Calculated properties

crystal & symmetry & system & functional & remark & defect formation enthalpy ΔH$_f$ [eV] \\
\hline
orthorhombic MnSnSb$_2$O$_8$ & #65 & neutral vacant oxygen site (next to 1 Mn, 1 Sb and 1 Sn), 24-atom cell, chemical potentials of the pure elements & PBEsol & not the ground state & 3.09 \\
trigonal Ba$_3$Hf$_2$MnO$_9$ & #164 & neutral vacant barium site (site 2 of 2), 30-atom cell, chemical potentials of the pure elements & BEEF-vdW & doubtful: it includes the strain energy of another functional's geometry & 8.35 \\
orthorhombic Ba$_5$Bi$_3$O & #69 & neutral vacant bismuth site (site 3 of 3), 36-atom cell, chemical potentials of the pure elements & MACE-MPA-0 (machine-learned potential) & - & 1.39 \\
monoclinic Al$_5$P$_3$As$_2$ & #5 & neutral vacant phosphorus site (site 1 of 2), 30-atom cell, chemical potentials of the pure elements & SevenNet-0 (machine-learned potential) & - & 3.72 \\
trigonal TiMo$_2$SiC$_4$ & #156 & neutral vacant carbon site (next to 1 Mo and 3 Ti), 32-atom cell, chemical potentials of the pure elements & HSE06 & doubtful: it includes the strain energy of another functional's geometry & 0.59 \\
tetragonal HfTiInAl & #99 & neutral vacant indium site, 32-atom cell, chemical potentials of the pure elements & PET-OMAD-S (machine-learned potential) & - & 2.06 \\
tetragonal La$_2$IrIn$_8$ & #123 & neutral indium antisite on the lanthanum site, 33-atom cell, chemical potentials of the pure elements & HSE06 & doubtful: it includes the strain energy of another functional's geometry & 3.23 \\
cubic MgFeIr$_2$ & #225 & neutral iridium antisite on the magnesium site, 32-atom cell, chemical potentials of the pure elements & AM05 & doubtful: it includes the strain energy of another functional's geometry & 1.41 \\
orthorhombic Ta$_2$NbMoS$_8$ & #25 & neutral vacant sulfur site (next to 1 Nb and 2 Ta), 24-atom cell, chemical potentials of the pure elements & r²SCAN+D3(BJ) & - & 2.76 \\
hexagonal Hf$_6$RuGa$_2$ & #189 & neutral vacant hafnium site (14-fold site), 27-atom cell, chemical potentials of the pure elements & r²SCAN & - & 2.75 \\
rhombohedral YLuO$_3$ & #161 & neutral vacant lutetium site, 30-atom cell, chemical potentials of the pure elements & MS1 & doubtful: it includes the strain energy of another functional's geometry & 12.72 \\
tetragonal Co$_2$Ge & #129 & neutral germanium antisite on the cobalt site (9-fold site), Co-rich case, periodic cell with 24 atoms & PET-OMat-S (machine-learned potential) & - & 0.71 \\
tetragonal CaMgZn$_2$Al & #119 & neutral magnesium self-interstitial, 25-atom cell, chemical potentials of the pure elements & HSE06 & doubtful: it includes the strain energy of another functional's geometry & 1.99 \\
cubic Laves phase YbRh$_2$ & - & neutral vacant ytterbium site, Yb-rich case, periodic cell with 24 atoms & SevenNet-l3i5 (machine-learned potential) & - & 3.24 \\
RhPdGa & I4mm & neutral Pd-on-Ga antisite, 27-atom cell, from the pure elements & r²SCAN & - & 1.82 \\
monoclinic Ca$_3$Cu$_4$Si$_2$ & #12 & neutral silicon antisite on the copper site (next to 2 Cu and 1 Si), 27-atom cell, chemical potentials of the pure elements & vdW-DF3-opt2 & doubtful: it includes the strain energy of another functional's geometry & -0.80 \\
orthorhombic RuNiAl$_{12}$ & #38 & neutral ruthenium self-interstitial, 28-atom cell, chemical potentials of the pure elements & LDA & doubtful: it includes the strain energy of another functional's geometry & -0.57 \\
monoclinic Ti$_3$TaC & #12 & neutral vacant carbon site, 30-atom cell, chemical potentials of the pure elements & SevenNet-0 (machine-learned potential) & - & 2.06 \\
hexagonal ScTiSnN & #186 & neutral titanium antisite on the tin site, 32-atom cell, chemical potentials of the pure elements & LDA & doubtful: it includes the strain energy of another functional's geometry & 1.55 \\
trigonal CoIn$_8$ & #157 & neutral vacant indium site (next to 2 Co and 8 In), In-rich case, periodic cell with 27 atoms & SevenNet-l3i5 (machine-learned potential) & - & 0.47 \\
monoclinic Zr$_3$Pd$_2$Zn$_7$ & #12 & neutral vacant zirconium site (20-fold site), 36-atom cell, chemical potentials of the pure elements & r²SCAN & - & 3.64 \\
tetragonal Ru$_2$IrSi$_3$ & #123 & neutral vacant ruthenium site, 24-atom cell, chemical potentials of the pure elements & HSE06 & doubtful: it includes the strain energy of another functional's geometry & 1.87 \\
tetragonal La$_2$RhNiB$_2$N$_2$ & #115 & neutral vacant nickel site, 32-atom cell, chemical potentials of the pure elements & PBEsol & - & 2.27 \\
tetragonal Ti$_3$CoPd$_2$ & #123 & neutral vacant palladium site, 24-atom cell, chemical potentials of the pure elements & MACE-MPA-0 (machine-learned potential) & - & 2.39 \\